Simulation summary

According to HSE, a (10-12) slab of hexagonal strontium nickelate (top layer 2 O, then SrO, from the bulk band edges) has a VBM depth below vacuum of 7.44 eV.